Relaxed structures from a DFT study of interstitial H near the interface of amorphous SiO2 on monolayer MoS2

They can include metastable forms and reference structures, such as a clean host or a free molecule. Learned potentials proposed many of the starting structures, and made any amorphous part.

A periodic cell (H9Mo16O86S32Si41, net moment 1 μB), relaxed in r2SCAN+rVV10:
184
Lattice="12.6898 0 0 0 10.9897 0 0 0 22.2049" pbc="T T T"
S 0.877 0.01 1.679
S 4.042 0.016 1.687
S 7.208 0.01 1.684
S 10.387 -0.001 1.671
S 2.462 2.769 1.675
S 5.628 2.763 1.682
S 8.8 2.751 1.671
S 11.979 2.759 1.663
S 0.877 5.516 1.674
S 4.044 5.513 1.686
S 7.212 5.504 1.682
S 10.387 5.51 1.67
S 11.969 8.249 1.682
S 2.466 8.26 1.709
S 5.629 8.26 1.688
S 8.801 8.257 1.676
Mo 0.876 1.847 3.224
Mo 7.216 1.845 3.233
Mo 10.392 1.837 3.22
Mo 4.043 1.85 3.235
Mo 2.455 4.596 3.236
Mo 5.628 4.59 3.238
Mo 8.808 4.581 3.224
Mo 11.974 4.595 3.217
Mo 0.865 7.34 3.24
Mo 4.05 7.338 3.247
Mo 7.222 7.34 3.234
Mo 10.383 7.339 3.238
Mo 2.458 10.098 3.248
Mo 5.625 10.093 3.246
Mo 8.799 10.078 3.236
Mo 11.977 10.082 3.23
S 0.866 0.025 4.792
S 4.041 0.03 4.8
S 7.216 0.021 4.792
S 10.385 0.003 4.765
S 2.454 2.763 4.79
S 5.63 2.76 4.793
S 8.813 2.751 4.784
S 11.977 2.767 4.751
S 0.861 5.505 4.792
S 4.043 5.504 4.799
S 7.225 5.499 4.785
S 10.387 5.495 4.774
S 2.455 8.259 4.798
S 5.64 8.254 4.789
S 8.803 8.255 4.783
S 11.97 8.254 4.79
O 10.921 1.465 7.22
H 11.001 0.548 7.504
H 4.431 8.351 7.525
O 9.571 8.783 7.49
O 4.444 9.311 7.538
H 10.462 7.493 7.609
O 10.941 4.036 7.658
O 11.069 6.685 7.655
H 11.873 9.59 7.669
H 12.527 9.956 7.695
O 0.569 2.718 7.861
O 7.087 9.727 7.874
Si 11.623 2.644 8.077
Si 5.603 10.014 8.441
O 5.204 0.595 8.474
Si 8.387 8.959 8.533
Si 10.826 5.4 8.563
O 3.066 2.14 8.739
Si 1.525 2.362 9.138
O 9.34 5.362 9.229
O 7.848 7.55 9.168
Si 4.521 1.751 9.366
O 5.502 3.025 9.356
O 6.625 5.299 9.437
O 11.406 2.344 9.676
O 12.011 5.238 9.673
O 0.916 0.962 9.75
Si 8.001 6.085 9.786
O 8.831 9.828 9.835
O 5.599 9.442 9.953
Si 5.531 4.399 10.202
O 4.038 5.013 10.171
O 1.327 3.532 10.256
O 1.694 6.114 10.369
O 11.212 10.797 10.361
Si 12.139 1.123 10.457
O 3.884 7.541 10.533
Si 0.593 4.943 10.6
O 4.362 1.381 10.933
Si 3.198 6.15 10.942
Si 9.675 10.663 10.883
O 9.05 1.177 11.018
Si 4.572 8.882 11.049
O 3.406 9.978 11.311
O 8.067 5.997 11.412
O 5.842 4.254 11.792
Si 3.723 0.403 12.042
O 12.441 1.483 12.008
O 10.535 5.902 11.961
O 9.119 3.583 12.135
O 0.21 5.014 12.194
Si 8.588 2.06 12.294
Si 9.124 5.206 12.333
O 6.965 2.044 12.383
O 5.431 8.644 12.408
O 9.646 9.99 12.372
O 0.697 10.053 12.466
O 2.372 1.085 12.594
O 3.186 5.96 12.563
O 12.458 7.595 12.711
Si 11.87 6.093 12.846
Si 0.843 0.639 12.852
Si 6.048 3.219 13.004
O 4.787 0.051 13.22
Si 0.66 8.738 13.402
Si 5.761 9.778 13.527
O 7.293 10.244 13.515
O 9.091 1.229 13.615
O 4.648 2.707 13.645
O 2.181 8.182 13.604
Si 8.863 10.598 13.669
O 8.884 5.49 13.9
Si 2.779 6.709 13.939
O 6.852 3.865 14.266
O 0.502 0.84 14.41
O 11.426 5.911 14.404
O 1.601 5.947 14.784
O 0.062 9.238 14.841
O 4.116 6.824 14.862
Si 9.927 5.951 15.037
O 5.45 9.14 14.97
O 9.426 9.975 15.039
O 2.803 3.769 15.143
Si 4.055 2.783 15.154
O 9.354 7.386 15.51
Si 0.29 10.687 15.535
O 3.568 1.336 15.68
Si 4.779 7.943 15.818
Si 6.755 3.634 15.866
Si 1.792 4.769 15.885
O 5.18 3.381 16.174
Si 9.286 8.847 16.185
O 7.589 2.307 16.32
O 9.94 4.928 16.292
O 11.76 0.188 16.43
O 0.495 3.9 16.377
O 1.633 10.644 16.431
O 7.368 4.867 16.736
O 3.627 8.609 16.744
O 5.931 7.374 16.832
Si 2.672 0.793 16.911
O 7.887 9.107 17.001
O 2.434 5.407 17.239
O 10.553 8.888 17.178
O 9.595 1.069 17.5
Si 8.836 4.846 17.475
O 1.876 2.01 17.613
Si 8.335 2.033 17.744
Si 11.153 0.805 17.782
Si 0.6 3.015 17.759
Si 6.694 8.392 17.864
O 3.644 0.054 17.967
O 11.958 2.176 18.123
Si 3.863 9.443 18.115
O 8.908 3.455 18.297
O 9.146 6.065 18.467
O 5.472 9.32 18.462
H 6.72 0.725 18.626
O 0.004 8.515 18.71
Si 11.166 9.065 18.662
Si 2.115 5.219 18.832
O 7.312 1.448 18.851
O 0.968 4.056 18.948
O 11.248 10.671 18.962
O 7.427 7.8 19.179
O 2.75 8.887 19.154
H 4.003 4.12 19.296
O 1.565 6.573 19.486
O 3.466 4.838 19.64
Si 8.889 7.201 19.591
Si 1.341 8.167 19.577
O 10.12 8.268 19.628
O 8.825 6.602 21.09
O 0.97 8.637 21.08
H 8.07 6.058 21.33
H 1.665 8.595 21.746

A periodic cell (H9Mo16O86S32Si41, net moment 1 μB), relaxed in r2SCAN+rVV10:
184
Lattice="12.6898 0 0 0 10.9897 0 0 0 22.2049" pbc="T T T"
S 0.65 0.053 1.626
S 3.811 0.063 1.636
S 6.979 0.058 1.622
S 10.157 0.052 1.622
S 2.233 2.807 1.649
S 5.392 2.796 1.636
S 8.569 2.8 1.619
S 11.753 2.806 1.623
S 3.809 5.541 1.635
S 6.987 5.538 1.616
S 10.171 5.547 1.628
S 0.653 5.553 1.632
S 5.397 8.298 1.626
S 8.575 8.309 1.612
S 11.749 8.296 1.621
S 2.238 8.297 1.663
Mo 0.641 1.877 3.181
Mo 3.816 1.882 3.201
Mo 6.985 1.883 3.181
Mo 10.157 1.89 3.167
Mo 2.227 4.641 3.201
Mo 5.398 4.63 3.183
Mo 8.575 4.63 3.173
Mo 11.755 4.642 3.179
Mo 0.636 7.379 3.19
Mo 3.818 7.366 3.188
Mo 6.999 7.374 3.16
Mo 10.156 7.39 3.167
Mo 2.232 10.137 3.195
Mo 5.398 10.137 3.182
Mo 8.557 10.126 3.175
Mo 11.752 10.128 3.174
S 0.639 0.051 4.741
S 3.819 0.055 4.746
S 6.982 0.057 4.735
S 10.152 0.051 4.701
S 5.409 2.803 4.743
S 8.575 2.801 4.729
S 11.749 2.808 4.715
S 3.824 5.545 4.747
S 6.993 5.55 4.723
S 0.638 5.556 4.749
S 10.158 5.558 4.714
S 2.232 8.296 4.742
S 5.419 8.284 4.706
S 8.565 8.291 4.72
S 11.738 8.303 4.73
S 2.211 2.801 4.759
H 10.764 0.892 6.539
H 10.898 6.434 6.73
H 4.878 8.821 6.782
H 1.091 2.7 6.915
O 11.096 1.151 7.417
O 4.613 9.411 7.502
O 10.974 3.927 7.666
O 11.061 6.58 7.677
H 10.358 8.327 7.707
O 9.744 9.078 7.678
O 0.685 2.656 7.817
Si 11.595 2.509 8.034
O 7.25 9.801 7.968
Si 5.728 10.052 8.463
O 5.367 0.638 8.627
Si 10.848 5.269 8.607
Si 8.496 9.049 8.689
O 3.186 2.154 8.778
O 8.095 7.541 9.13
Si 1.673 2.315 9.228
O 9.377 5.251 9.271
O 5.591 3.11 9.417
Si 4.659 1.807 9.45
O 6.659 5.41 9.484
O 11.573 2.316 9.636
O 1.018 0.923 9.731
O 12.052 5.205 9.681
Si 8.085 6.096 9.807
O 5.667 9.389 9.939
O 8.83 9.825 10.069
O 1.357 3.528 10.228
O 4.085 5.063 10.236
Si 5.591 4.485 10.262
O 1.728 6.104 10.394
O 11.281 10.77 10.395
Si 12.235 1.067 10.454
Si 0.634 4.943 10.63
O 3.861 7.602 10.624
O 4.426 1.501 11.021
Si 3.224 6.189 11.001
Si 9.768 10.699 11.004
O 9.199 1.238 11.093
Si 4.632 8.922 11.065
O 3.517 10.076 11.308
O 8.16 6.053 11.427
O 5.923 4.339 11.847
O 12.553 1.489 11.979
O 10.616 5.964 11.977
Si 3.818 0.467 12.103
O 9.211 3.646 12.171
O 0.245 4.997 12.215
Si 8.669 2.127 12.344
O 7.044 2.115 12.364
Si 9.206 5.268 12.367
O 5.503 8.695 12.419
O 0.794 10.07 12.487
O 9.798 10.085 12.511
O 2.446 1.119 12.65
O 3.192 5.975 12.616
O 12.588 7.6 12.721
Si 0.919 0.654 12.884
Si 11.948 6.123 12.877
Si 6.13 3.272 13.036
O 4.874 0.088 13.273
Si 0.75 8.762 13.44
O 7.38 10.289 13.514
Si 5.85 9.806 13.554
O 9.126 1.316 13.69
O 4.727 2.759 13.671
O 2.271 8.223 13.666
Si 8.93 10.68 13.762
O 8.953 5.566 13.923
Si 2.848 6.74 14.003
O 6.959 3.873 14.3
O 0.513 0.867 14.418
O 11.493 5.966 14.426
O 1.671 5.995 14.861
O 4.209 6.844 14.887
O 0.111 9.268 14.855
O 5.565 9.142 14.988
Si 9.993 6.026 15.068
O 9.45 10.074 15.147
Si 4.134 2.833 15.187
O 2.885 3.824 15.178
O 9.423 7.469 15.511
Si 0.344 10.716 15.562
O 3.644 1.383 15.697
Si 6.846 3.658 15.907
Si 4.87 7.963 15.85
Si 1.876 4.806 15.956
O 5.267 3.42 16.196
O 10.016 4.997 16.311
Si 9.329 8.9 16.252
O 7.672 2.335 16.376
O 0.578 3.933 16.43
O 1.718 10.678 16.402
O 11.837 0.213 16.482
O 3.708 8.645 16.746
O 7.453 4.902 16.757
Si 2.748 0.82 16.921
O 6.001 7.39 16.879
O 7.931 9.132 17.064
O 10.6 8.929 17.228
O 2.526 5.425 17.309
Si 8.919 4.901 17.503
O 9.674 1.101 17.558
O 1.945 2.025 17.632
Si 11.231 0.828 17.841
Si 8.427 2.082 17.804
Si 0.68 3.037 17.809
Si 6.746 8.406 17.931
O 3.713 0.073 17.973
Si 3.918 9.461 18.138
O 12.037 2.201 18.166
O 9.016 3.511 18.318
O 9.215 6.136 18.471
O 5.517 9.329 18.511
O 0.062 8.522 18.682
Si 11.231 9.086 18.709
H 6.851 0.77 18.759
O 7.408 1.535 18.928
Si 2.191 5.242 18.906
O 1.06 4.063 19.002
O 11.33 10.692 19.012
O 2.789 8.907 19.148
O 7.483 7.826 19.244
O 1.618 6.601 19.523
H 3.981 4.058 19.566
Si 8.952 7.227 19.642
Si 1.381 8.195 19.591
O 3.53 4.886 19.737
O 10.185 8.294 19.675
O 8.9 6.58 21.11
O 0.957 8.71 21.052
H 8.097 6.157 21.427
H 1.558 8.599 21.802

A periodic cell (H9Mo16O86S32Si41, net moment 1 μB), relaxed in r2SCAN+rVV10:
184
Lattice="12.6898 0 0 0 10.9897 0 0 0 22.2049" pbc="T T T"
S 0.856 0.009 1.548
S 4.017 0.015 1.542
S 7.191 0.005 1.526
S 8.781 2.746 1.516
S 11.96 2.727 1.497
S 5.606 2.757 1.534
S 7.185 5.494 1.528
S 10.354 5.509 1.503
S 5.606 8.248 1.537
S 8.792 8.254 1.53
S 10.374 10.976 1.521
S 2.438 2.778 1.561
S 0.868 5.513 1.591
S 4.01 5.498 1.561
S 2.438 8.245 1.594
S 11.97 8.237 1.566
Mo 11.919 4.563 3.016
Mo 0.855 1.844 3.1
Mo 4.028 1.847 3.099
Mo 7.199 1.837 3.082
Mo 10.369 1.826 3.069
Mo 5.616 4.583 3.097
Mo 8.78 4.58 3.072
Mo 4.038 7.331 3.114
Mo 7.208 7.33 3.079
Mo 10.371 7.333 3.093
Mo 2.443 10.099 3.115
Mo 5.611 10.087 3.092
Mo 8.779 10.076 3.081
Mo 11.956 10.079 3.101
Mo 2.451 4.594 3.152
Mo 0.86 7.338 3.159
S 7.2 0.01 4.644
S 10.352 0.002 4.627
S 8.792 2.748 4.631
S 11.947 2.773 4.609
S 7.214 5.499 4.64
S 10.377 5.488 4.618
S 5.638 8.248 4.638
S 8.779 8.247 4.643
S 0.844 0.02 4.666
S 4.036 0.026 4.654
S 2.442 2.737 4.673
S 5.624 2.751 4.653
S 4.063 5.502 4.674
S 2.463 8.278 4.678
S 11.933 8.262 4.674
S 0.953 5.559 4.841
H 1.825 6.054 5.805
H 10.924 6.416 6.781
H 4.919 8.741 6.857
O 11.128 1.323 7.146
O 4.635 9.5 7.378
H 10.759 0.515 7.519
O 10.924 3.924 7.685
O 10.987 6.579 7.733
H 10.299 8.383 7.789
O 9.717 9.162 7.8
O 0.605 2.721 7.92
O 7.21 9.854 8.044
Si 11.664 2.536 8.059
Si 5.662 10.081 8.48
Si 10.785 5.232 8.64
O 5.262 0.642 8.695
Si 8.428 9.063 8.775
O 3.079 2.143 8.868
O 8.03 7.531 9.112
Si 1.524 2.335 9.214
O 9.299 5.241 9.286
O 5.491 3.119 9.446
Si 4.541 1.822 9.512
O 6.581 5.412 9.498
O 11.37 2.234 9.644
O 11.958 5.169 9.748
O 0.907 0.919 9.785
Si 8.014 6.088 9.813
O 5.535 9.308 9.893
O 8.73 9.775 10.193
Si 5.507 4.495 10.286
O 4.014 5.101 10.261
O 1.276 3.482 10.352
O 1.624 6.074 10.441
O 11.182 10.737 10.441
Si 12.124 1.063 10.48
Si 0.547 4.892 10.692
O 3.703 7.625 10.69
Si 3.115 6.184 11.044
O 4.386 1.527 11.098
Si 4.523 8.931 11.075
Si 9.689 10.679 11.09
O 9.095 1.209 11.159
O 3.446 10.116 11.312
O 8.079 6.063 11.433
O 5.839 4.347 11.873
O 12.418 1.473 12.022
O 10.527 5.977 12.007
Si 3.729 0.49 12.143
O 9.119 3.651 12.199
O 0.152 4.994 12.28
O 6.955 2.122 12.414
Si 8.58 2.132 12.39
Si 9.117 5.275 12.381
O 5.429 8.724 12.409
O 0.717 10.074 12.521
O 9.737 10.09 12.605
O 2.349 1.133 12.677
O 3.101 5.957 12.659
O 12.501 7.608 12.756
Si 0.821 0.664 12.903
Si 11.858 6.132 12.909
Si 6.034 3.281 13.065
O 4.76 0.079 13.332
Si 0.668 8.768 13.471
O 7.29 10.317 13.533
Si 5.765 9.813 13.568
O 4.632 2.769 13.707
O 2.188 8.222 13.698
O 9.034 1.337 13.75
Si 8.835 10.702 13.822
O 8.848 5.583 13.935
Si 2.755 6.736 14.037
O 6.854 3.889 14.335
O 0.433 0.873 14.448
O 11.389 5.992 14.459
O 1.575 6.005 14.904
O 4.116 6.836 14.925
O 0.034 9.272 14.892
O 5.518 9.108 14.991
Si 9.885 6.039 15.082
Si 4.036 2.837 15.219
O 2.791 3.833 15.221
O 9.321 10.097 15.22
O 9.306 7.477 15.541
Si 0.25 10.726 15.589
O 3.539 1.389 15.73
Si 6.743 3.665 15.938
Si 4.791 7.963 15.867
Si 1.778 4.814 15.992
O 5.168 3.416 16.237
O 9.905 4.999 16.318
Si 9.222 8.899 16.296
O 7.578 2.347 16.412
O 11.727 0.215 16.498
O 0.481 3.94 16.469
O 1.605 10.697 16.465
O 3.635 8.683 16.742
O 7.344 4.911 16.793
O 5.898 7.388 16.924
Si 2.65 0.835 16.961
O 7.837 9.121 17.134
O 10.505 8.915 17.261
O 2.423 5.435 17.351
Si 8.818 4.914 17.515
O 9.578 1.115 17.604
O 1.865 2.047 17.682
Si 8.335 2.101 17.839
Si 0.586 3.045 17.846
Si 11.136 0.83 17.863
O 3.621 0.086 18.01
Si 6.642 8.397 17.981
Si 3.828 9.473 18.148
O 11.95 2.196 18.198
O 8.924 3.533 18.349
O 9.122 6.163 18.466
O 5.417 9.328 18.555
O 12.643 8.508 18.74
Si 11.128 9.086 18.74
H 6.75 0.804 18.786
Si 2.089 5.245 18.945
O 7.315 1.56 18.968
O 0.95 4.074 19.044
O 11.237 10.692 19.035
O 2.694 8.895 19.141
O 7.369 7.807 19.299
H 3.93 4.1 19.506
O 1.524 6.599 19.584
Si 1.294 8.196 19.614
Si 8.855 7.226 19.658
O 10.072 8.31 19.714
O 3.43 4.875 19.771
O 8.831 6.537 21.111
O 0.923 8.741 21.085
H 8.055 6.04 21.386
H 1.593 8.666 21.776

A periodic cell (H9Mo16O86S32Si41, net moment 1 μB), relaxed in r2SCAN+rVV10:
184
Lattice="12.6898 0 0 0 10.9897 0 0 0 22.2049" pbc="T T T"
S 1.664 2.449 1.715
S 8.022 2.448 1.724
S 11.185 2.447 1.735
S 4.845 2.45 1.711
S 0.077 5.186 1.725
S 3.255 5.187 1.719
S 6.437 5.191 1.721
S 9.606 5.189 1.734
S 1.677 7.927 1.735
S 4.845 7.936 1.718
S 8.015 7.945 1.726
S 11.183 7.94 1.714
S 0.078 10.688 1.71
S 3.255 10.69 1.703
S 6.433 10.69 1.713
S 9.6 10.692 1.72
Mo 0.088 1.52 3.281
Mo 3.257 1.532 3.262
Mo 6.428 1.534 3.269
Mo 9.598 1.523 3.291
Mo 1.67 4.276 3.279
Mo 4.843 4.276 3.274
Mo 8.017 4.275 3.286
Mo 11.189 4.282 3.296
Mo 0.081 7.023 3.273
Mo 3.261 7.015 3.277
Mo 6.435 7.023 3.276
Mo 9.6 7.029 3.279
Mo 1.67 9.775 3.263
Mo 4.84 9.778 3.266
Mo 8.015 9.774 3.279
Mo 11.187 9.774 3.273
S 1.678 2.438 4.828
S 4.839 2.443 4.828
S 8.001 2.445 4.84
S 11.2 2.416 4.822
S 0.093 5.202 4.843
S 3.259 5.186 4.836
S 6.427 5.192 4.836
S 9.592 5.204 4.844
S 1.671 7.944 4.828
S 4.845 7.939 4.818
S 8.012 7.942 4.838
S 11.191 7.947 4.823
S 0.093 10.674 4.829
S 3.25 10.695 4.816
S 6.423 10.696 4.82
S 9.597 10.682 4.84
O 11.624 1.708 6.739
H 4.685 8.887 7.013
O 4.665 9.753 7.436
O 9.819 9.034 7.534
O 11.013 4.138 7.617
H 10.39 8.25 7.62
H 12.232 6.978 7.674
H 1.432 3.069 7.773
O 7.339 9.794 7.815
O 9.305 2.063 7.946
Si 10.856 2.537 7.898
O 11.315 6.777 7.882
Si 5.882 10.165 8.413
Si 8.613 9.145 8.589
O 5.71 0.756 8.697
H 8.769 2.273 8.716
Si 11.04 5.364 8.66
O 3.481 2.179 8.892
Si 1.904 2.482 9.031
O 8.257 7.702 9.224
O 9.564 5.439 9.312
O 1.132 1.067 9.364
O 11.568 2.332 9.36
O 5.868 3.228 9.438
Si 4.945 1.909 9.513
O 6.861 5.562 9.514
O 12.231 5.154 9.723
O 5.818 9.357 9.812
Si 8.275 6.251 9.872
O 8.936 10.087 9.857
Si 12.386 1.169 10.125
O 4.292 5.186 10.184
O 11.433 10.847 10.178
O 1.57 3.515 10.265
Si 5.796 4.613 10.262
O 1.886 6.116 10.356
Si 0.837 4.908 10.64
O 3.928 7.723 10.588
Si 9.941 10.843 10.829
O 9.381 1.385 10.995
Si 3.376 6.268 10.952
Si 4.782 9.009 10.981
O 4.801 1.611 11.098
O 3.743 10.232 11.19
O 8.36 6.166 11.492
O 0.048 1.535 11.677
O 6.095 4.481 11.852
O 10.843 6.078 11.981
Si 4.027 0.58 12.064
O 9.459 3.751 12.126
O 0.458 5.031 12.232
Si 8.898 2.241 12.287
O 7.276 2.266 12.349
O 5.665 8.793 12.329
O 1.014 10.14 12.327
O 9.951 10.173 12.317
Si 9.446 5.364 12.373
O 2.618 1.231 12.502
Si 1.077 0.75 12.644
O 3.378 6.059 12.568
O 0.16 7.662 12.661
Si 12.195 6.199 12.859
Si 6.345 3.405 13.021
O 4.992 0.135 13.292
Si 0.983 8.873 13.33
O 7.553 10.409 13.373
Si 6.034 9.89 13.473
O 9.362 1.377 13.596
O 2.508 8.348 13.595
Si 9.12 10.745 13.603
O 4.963 2.872 13.681
O 9.229 5.589 13.947
Si 3.06 6.856 13.94
O 0.621 0.993 14.171
O 7.171 4.035 14.274
O 11.753 6.076 14.421
O 0.318 9.412 14.722
O 1.883 6.137 14.818
O 4.429 6.933 14.818
O 5.85 9.188 14.905
O 9.645 10.098 14.971
Si 10.262 6.095 15.073
Si 4.376 2.995 15.19
O 3.119 3.975 15.173
Si 0.532 10.892 15.366
O 9.643 7.521 15.508
O 3.915 1.548 15.717
Si 5.103 8.05 15.771
Si 7.078 3.818 15.877
Si 2.084 4.956 15.914
Si 9.546 8.996 16.146
O 5.499 3.616 16.194
O 1.922 10.872 16.186
O 12.053 0.393 16.326
O 7.876 2.469 16.321
O 10.304 5.093 16.342
O 0.789 4.07 16.367
O 3.937 8.767 16.636
O 7.725 5.037 16.736
Si 2.935 0.947 16.848
O 6.215 7.483 16.827
O 8.154 9.246 16.97
O 10.835 9.09 17.1
O 2.697 5.59 17.282
O 9.874 1.19 17.451
Si 9.177 4.99 17.503
O 2.117 2.129 17.581
Si 11.445 0.961 17.703
Si 8.635 2.171 17.735
Si 0.869 3.164 17.737
Si 6.972 8.524 17.843
O 3.836 0.148 17.921
Si 4.127 9.55 18.045
O 12.206 2.35 18.062
O 9.229 3.582 18.294
O 5.736 9.454 18.413
O 9.458 6.194 18.517
H 7.052 0.842 18.644
O 0.303 8.643 18.573
Si 11.477 9.228 18.576
O 7.621 1.589 18.849
O 1.242 4.176 18.946
Si 2.362 5.364 18.871
O 11.596 10.83 18.874
O 3.029 8.93 19.054
O 7.726 7.954 19.154
H 4.243 4.265 19.388
O 1.768 6.694 19.542
Si 1.591 8.3 19.517
Si 9.199 7.384 19.582
O 10.426 8.454 19.551
O 3.709 5.003 19.69
O 1.177 8.892 20.958
O 9.165 6.861 21.106
H 8.441 6.292 21.378
H 1.624 8.584 21.754

A periodic cell (H9Mo16O86S32Si41, charge +1), relaxed in r2SCAN+rVV10:
184
Lattice="12.6898 0 0 0 10.9897 0 0 0 22.2049" pbc="T T T"
S 0.672 0.041 1.588
S 3.835 0.049 1.597
S 7.002 0.041 1.583
S 10.183 0.037 1.58
S 2.256 2.797 1.603
S 5.418 2.785 1.591
S 8.594 2.786 1.573
S 11.776 2.796 1.578
S 0.675 5.546 1.593
S 3.833 5.535 1.596
S 7.007 5.528 1.575
S 10.193 5.538 1.579
S 2.266 8.286 1.628
S 5.419 8.287 1.585
S 8.6 8.294 1.574
S 11.773 8.284 1.585
Mo 0.666 1.871 3.141
Mo 7.012 1.872 3.14
Mo 10.182 1.878 3.127
Mo 5.424 4.617 3.145
Mo 8.602 4.618 3.129
Mo 11.771 4.632 3.139
Mo 7.019 7.365 3.123
Mo 10.18 7.372 3.135
Mo 5.423 10.12 3.149
Mo 8.586 10.112 3.139
Mo 11.775 10.115 3.141
Mo 3.841 1.875 3.159
Mo 2.252 4.628 3.162
Mo 0.663 7.372 3.156
Mo 3.848 7.361 3.156
Mo 2.256 10.127 3.162
S 0.661 0.045 4.708
S 3.844 0.049 4.712
S 7.009 0.045 4.701
S 10.173 0.04 4.672
S 2.24 2.789 4.718
S 5.434 2.79 4.707
S 8.601 2.791 4.691
S 11.771 2.801 4.676
S 0.656 5.544 4.714
S 3.848 5.533 4.713
S 7.02 5.537 4.687
S 10.174 5.54 4.688
S 2.258 8.287 4.714
S 5.447 8.273 4.686
S 8.587 8.277 4.687
S 11.759 8.287 4.702
H 10.742 0.992 6.536
H 1.11 2.702 6.982
H 4.703 8.645 7.032
O 11.168 1.197 7.38
H 11.972 6.784 7.35
O 4.556 9.504 7.439
H 10.225 8.255 7.596
O 9.674 9.053 7.599
O 11.005 3.961 7.667
O 11.104 6.642 7.743
O 0.7 2.696 7.874
O 7.197 9.801 7.918
Si 11.613 2.543 8.068
Si 5.689 10.071 8.443
O 5.351 0.656 8.612
Si 10.883 5.294 8.63
Si 8.451 9.065 8.647
O 3.181 2.154 8.8
O 8.052 7.569 9.121
O 9.39 5.326 9.212
Si 1.68 2.306 9.287
O 5.592 3.122 9.412
Si 4.662 1.82 9.464
O 6.674 5.407 9.474
O 1.002 0.912 9.744
O 11.561 2.319 9.658
O 12.079 5.15 9.703
Si 8.085 6.122 9.796
O 5.635 9.363 9.892
O 8.809 9.875 9.995
O 4.101 5.085 10.228
O 1.374 3.499 10.307
Si 5.602 4.495 10.266
O 1.729 6.082 10.401
O 11.261 10.769 10.382
Si 12.218 1.059 10.472
O 3.825 7.619 10.619
Si 0.648 4.92 10.684
O 4.447 1.512 11.032
Si 3.226 6.192 11.008
Si 9.739 10.71 10.976
O 9.184 1.252 11.073
Si 4.613 8.934 11.052
O 3.514 10.102 11.284
O 8.181 6.064 11.408
O 5.93 4.349 11.849
O 12.53 1.479 11.994
O 10.63 5.958 11.978
Si 3.811 0.48 12.105
O 9.208 3.653 12.157
Si 8.665 2.134 12.337
O 0.253 4.998 12.258
O 7.041 2.123 12.368
Si 9.213 5.273 12.362
O 5.499 8.713 12.392
O 0.798 10.074 12.491
O 9.75 10.072 12.47
O 2.434 1.14 12.623
O 3.2 5.974 12.618
O 12.588 7.606 12.729
Si 0.917 0.657 12.891
Si 11.947 6.133 12.901
Si 6.126 3.279 13.043
O 4.846 0.086 13.284
Si 0.755 8.767 13.447
Si 5.836 9.81 13.548
O 7.359 10.31 13.508
O 9.133 1.311 13.671
O 4.72 2.765 13.669
O 2.278 8.226 13.659
Si 8.915 10.678 13.741
O 8.945 5.572 13.913
Si 2.845 6.74 14.006
O 6.95 3.88 14.308
O 0.532 0.871 14.429
O 11.476 5.985 14.443
O 1.656 6.002 14.851
O 4.2 6.836 14.896
O 0.121 9.272 14.863
O 5.563 9.127 14.971
Si 9.972 6.028 15.074
O 9.445 10.062 15.118
Si 4.119 2.838 15.184
O 2.877 3.837 15.17
O 9.389 7.463 15.525
Si 0.342 10.721 15.571
O 3.619 1.39 15.69
Si 4.865 7.963 15.849
Si 6.83 3.659 15.914
Si 1.861 4.813 15.946
O 5.25 3.418 16.2
Si 9.31 8.907 16.24
O 9.992 4.99 16.309
O 7.656 2.334 16.381
O 0.566 3.938 16.422
O 1.699 10.69 16.438
O 11.816 0.217 16.468
O 3.706 8.662 16.736
O 7.432 4.901 16.772
Si 2.737 0.837 16.93
O 5.994 7.398 16.883
O 7.915 9.156 17.053
O 10.579 8.934 17.221
O 2.507 5.441 17.3
Si 8.902 4.895 17.506
O 9.662 1.102 17.561
O 1.945 2.048 17.643
Si 11.221 0.833 17.831
Si 8.412 2.079 17.806
Si 0.668 3.049 17.806
Si 6.739 8.423 17.924
O 3.713 0.09 17.974
Si 3.915 9.477 18.127
O 12.03 2.204 18.161
O 8.999 3.508 18.327
O 9.207 6.128 18.479
O 5.51 9.34 18.513
H 6.808 0.788 18.731
O 0.049 8.518 18.671
Si 11.221 9.092 18.695
O 7.394 1.523 18.93
Si 2.175 5.254 18.895
O 1.034 4.085 18.997
O 11.328 10.695 19.004
O 2.783 8.919 19.137
O 7.485 7.842 19.233
H 4.034 4.13 19.423
O 1.613 6.61 19.536
Si 8.95 7.238 19.628
Si 1.374 8.205 19.568
O 3.516 4.882 19.719
O 10.185 8.301 19.677
O 0.96 8.734 21.037
O 8.88 6.601 21.109
H 8.111 6.065 21.326
H 1.627 8.694 21.732
